First-principles data

interstitial O2 molecule in a-InGaZnO of composition In:Ga:Zn = 2:1:2, charge 0, as a triplet O2 molecule, with O bonded to Zn at 2.36 Å, and O bonded to no metal by r²SCAN (remark: a learned potential made the glass) → length of the O-O bond 1.213 Å, highest harmonic vibrational frequency of the defect atoms (host fixed) 1500 1/cm, average Bader effective charge of the O in question -0.08 e
aqueous-phase [CdF(H2O)5]+, octahedral, singlet by ωB97M-V/SMD//B3LYP-D4 with no outer waters → E(HOMO) -11.209 eV, energy of the lowest unoccupied molecular orbital (which may be diffuse) 0.321 eV, ΔE_solv (continuum model) -371.8 kJ/mol, dipole moment μ about the centre of mass 7.78 D
the reaction 3 [AlCl3]2(g) + 1/2 [ScBr3]2(g) + 6 H2(g) → Al3Sc(s) + 3 AlBrCl2(g) + 12 HCl(g) by optB88-vdW//rev-vdW-DF2 (remark: this method missed its lab check, putting depositions too far uphill) → electronic reaction energy ΔE_r 17.40 eV, reaction Gibbs energy at 200 °C with all gaseous species at partial pressures of 1 bar 13.23 eV, reaction Gibbs energy at 300 °C with all gaseous species at partial pressures of 1 bar 12.39 eV, reaction Gibbs energy at 400 °C with all gaseous species at partial pressures of 1 bar 11.57 eV
the gas-phase addition MoO2Cl2 + H2 → MoH(O)(OH)Cl2 by ωB97X-D3(BJ) → entropy change of the reaction at 298 K and 1 bar -109.7 J/(mol K), zero-point vibrational energy contribution to the heat of reaction 21.3 kJ/mol
a-SiO2 (1 OH per 6 Si, Si36O75H6 supercell), one CO2 molecule, at one cell's bottleneck, centred 2.14 Å from the nearest atom of the undisturbed glass, closest contact O to H 1.83 Å by PBE0-D3(BJ) on r2SCAN+rVV10 geometries (remark: not checked against measurements; the glass is a bond-switching model; a lower path may be missing) → E_TS − E_gas for permeation (TS: highest point of the easiest path through the glass, gas: free-gas reference state) 0.31 eV, percolation barrier for diffusion through the glass, measured from the deepest site 0.85 eV
gas-phase dissociative ionization e⁻ + AlMe(SiH3) → Al(SiH3) + CH3⁺ + 2 e⁻ by B2GP-PLYP-D3(BJ)//ωB97X-D3(BJ) (remark: not checked against measurements) → thermochemical threshold at 0 K 11.83 eV
CaHfO3 perovskite, (111) film at 0% biaxial strain, space group P21/c, pseudocubic axes a ≤ b ≤ c, single domain at 0 K and fixed strain by DFT-LDA (remark: not checked against measurements) → average total (electronic + ionic) dielectric constant 30.6, zero-frequency dielectric constant for E ⊥ film plane 30.4, ε_a(0) 41.0, static ε_r along b 25.5, static k value in the c direction 25.5
InGaZnO4 (amorphous, low density, 4.75 g/cm³), O atom (bonded to 1 In and 2 Ga; 3.77 Å from the defect) at interstitial H (charge +1; as a hydroxyl; nearest metals Zn at 2.4 Å, In at 2.5 Å, Zn at 2.6 Å, Ga at 3.3 Å and Ga at 3.7 Å) by r²SCAN (remark: not checked against measurements; a learned potential made the glass; without the cell's charged background, about 0.2 eV higher per unit of positive charge; with the core hole its sign may differ) → O 1s XPS binding energy shift (initial-state approximation) referenced to the mean of all O sites in the defect-free film 0.19 eV, change in the atom's initial-state O 1s binding energy on introducing the defect 0.30 eV
a-Si3N4 with 4.3 NH2/nm² and 4.3 NH/nm², reaction [C5H7O2]* + Mo(PhEt)2 → [C5H7O2]Mo(PhEt)* + PhEt (Mo(PhEt)2 = bis(ethylbenzene)molybdenum) at a full inhibitor layer of acetylacetone (enol) (bound by Hacac + NH2* → C5H7O2* + NH3; 3.4 per nm²), less one molecule per cell,, 1.16 nm² cell by HSE06-D3(BJ)//r2SCAN+rVV10 (remark: not checked against measurements; from a constrained structure, not a true saddle; its edge-sharing tetrahedra may be unusually reactive; one patch of a glass that a learned potential made; the slab has a lower form; the top may be a constrained point on the way into the layer) → TS energy relative to separated reactants 0.75 eV
gaseous Ru(O2CH)3⁻, singlet, anion of: tris(formato)ruthenium by ωB97X-D3(BJ) → zero-point energy 1.963 eV
ZrN [Fm-3m, cubic], free-standing 0.92 nm thick (100) film, 4 atomic layers by r²SCAN → relaxed interlayer distance between layers 1 and 2 from the top 2.249 Å, relaxed interlayer distance between layers 2 and 3 from the top 2.298 Å, relaxed interlayer distance between layers 3 and 4 from the top 2.249 Å
polar orthorhombic (Pca21) Hf0.5Zr0.5O2 with Ca on 3.12% of the cation sites and compensating vacancies on 1.56% of the O sites, (111) film at -1% biaxial strain, one quasi-random Zr16Hf15CaO63 cell, uniform polarization reversal with oxygen crossing the cation planes, through Pbcm by GGA-PBEsol (remark: the same calculation in r2SCAN+rVV10 missed its lab check; real films switch at far lower fields) → forward-switching intrinsic E_c, from the steepest gradient of the energy–polarization path 18.3 MV/cm, backward-switching intrinsic E_c, from the steepest gradient of the energy–polarization path 17.5 MV/cm
hydroxylated ZrO2(-111) in the monoclinic phase, with 4.5 bridging OH/nm², reaction O-H* + HfCl4 → O-HfCl3* + HCl at a full inhibitor layer of (dimethylamino)trimethylsilane (bound by SiMe3(NMe2) + H* → SiC3H9* + C2H7N; 3.0 per nm²), 1.33 nm² cell, gas at 10 Pa by transition-state theory on r2SCAN+rVV10 (remark: not checked against measurements; a higher saddle may lie on the way; from a constrained structure, not a true saddle; the true top may be higher; with estimated vibrations) → log10 A (s⁻¹), reaction from the adsorbed state, 250 °C 12.3, log10 of the forward rate constant from the adsorbed state (s⁻¹) at 250 °C 1.9
amorphous indium gallium oxide with an atomic In:Ga ratio of 1:2, In atom (bonded to 5 O; to 6 O without the defect; 3.72 Å from the defect) at an O vacancy (charge +2; the missing O was bonded to 4 In; nearest metals In at 2.0 Å, In at 2.2 Å, In at 2.5 Å, Ga at 3.2 Å and In at 3.5 Å) by HSE06 on r2SCAN geometries (remark: such values missed their lab check, which had only other elements; a learned potential made the glass; includes a lasting rearrangement of the glass) → ¹¹⁵In NQCC (C_Q) -435 MHz
the gas-phase reaction GeH2(NMe3) → GeH2 + NMe3 by ωB97M-V//PBE0-D3(BJ) (remark: not checked against measurements) → bond dissociation enthalpy, ΔH_298 115.1 kJ/mol, ΔG_rxn at 298 K and 1 bar 70 kJ/mol, ΔG_rxn at 500 K and 1 bar 40 kJ/mol, ΔG_rxn at 700 K and 1 bar 11 kJ/mol
Ru (0001), bare, (1,3-cyclohexadiene)(p-cymene)ruthenium adsorbed on a full inhibitor layer of (dimethylamino)trimethylsilane (bound by SiMe3(NMe2) → SiC5H14N* + ½ H2; 1.9 per nm²), 1.57 nm² cell, gas at 10 Pa by transition-state theory on optB88-vdW//r2SCAN+rVV10 (remark: not checked against measurements; with estimated vibrations) → log10 of the equilibrium fractional coverage of the molecular (non-dissociated) precursor state at 250 °C, ignoring its reactions -8.6
Cu (111), bare, reaction HfCl4 → HfCl3* + Cl* at a full inhibitor layer of butyl(dimethylamino)dimethylsilane (bound by SiMe2(nBu)(NMe2) → SiC8H20N* + ½ H2; 1.3 per nm²), 1.48 nm² cell, gas at 10 Pa by transition-state theory on optB88-vdW//r2SCAN+rVV10 (remark: not checked against measurements; from a constrained structure, not a true saddle; the top may be a constrained point on the way into the layer; with estimated vibrations) → Arrhenius activation energy at 250 °C, relative to the adsorbed state 0.07 eV, log10 of the forward rate constant from the adsorbed state (s⁻¹) at 250 °C 11.4, log10 of the rate constant of the reverse reaction in s⁻¹ at 250 °C 11.8, log10 of the one-way (forward) rate per site in s⁻¹ at 250 °C, with no reverse reaction 3.6
cation-codoped polar orthorhombic HfO2 containing Y (12.5% of cation sites) and Nb (12.5% of cation sites), stress-free, one quasi-random Hf24Y4Nb4O64 cell, uniform polarization reversal with the polar and spacer layers swapping roles by r2SCAN+rVV10 (remark: another path to the same state is lower) → transition-state cell volume normalized per cation site 35.65 Å3, calculated energy band gap (at the transition state) 4.0 eV
fluorinated α-Al2O3(0001), with 15.3 F per nm², reaction Al* + 3 F* + 3 SiCl4(g) → Al vacancy + AlCl3(g) + 3 SiFCl3(g) at a top Al atom (originally bonded to 3 O and 3 F), 1.37 nm² cell by HSE06-D3(BJ)//r2SCAN+rVV10 (remark: r2SCAN+rVV10 missed its lab check on which materials etch) → ΔE_overall per atom removed 3.77 eV
t-Hf0.5Zr0.5O2:Dy (P42/nmc) with 6.25% Dy on the cation sublattice and 1.56% charge-compensating V_O on the O sublattice, stress-free, one quasi-random Hf15Zr15Dy2O63 cell by r2SCAN+rVV10 (remark: not checked against measurements) → short lattice constant of the pseudocubic cell 5.082 Å, median of the three pseudocubic lattice parameters 5.091 Å, longest pseudocubic lattice parameter 5.169 Å
tetragonal P4mm BaTiO3(001) slab between two TiN(001) contacts held at the same potential, 17 cation planes thick, ending in TiO2, rock-salt TiN strained to fit the film, abrupt single-domain model by PBEsol on r2SCAN+rVV10 geometries (remark: the same calculation in r2SCAN+rVV10 missed its lab check; the electrode is strained by up to 6.1%; carriers spilled into the film in r2SCAN+rVV10, so barriers and fields reflect a pinned band edge, not the interface; includes any change in the interface's bonding) → change in electron Schottky barrier height on polarization reversal (P away from minus toward the electrode) 0.18 eV
monoclinic HfO2 [P21/c, monoclinic], point defect Si_Hf, charge 0, C1 symmetry, local vibrational mode: the highest of 2, mainly a stretch of O-Si by HSE06 at r2SCAN's lattice (remark: its lab check passed, but had no case like this) → harmonic wavenumber 942 1/cm
gaseous ZrS2, name: zirconium disulfide by PBE0-D3(BJ)//ωB97X-D3(BJ) (remark: not checked against measurements) → IE_v 8.29 eV, adiabatic ionization potential 7.99 eV, EA (vertical) 2.05 eV, EA_ad 2.15 eV, negative-ion vertical detachment energy 2.23 eV
the gas-phase dissociative ionization e⁻ + AsMe2(NHMe) → AsMe2⁺ + NHMe + 2 e⁻ by PBE0-D3(BJ)//ωB97X-D3(BJ) (remark: not checked against measurements) → thermochemical threshold at 0 K 10.42 eV